ordered Mg₀.₅Zn₀.₅O (space group No. 31); SevenNet-0 (machine-learned potential); energy relative to the ordered Pm structure -1.314 meV/atom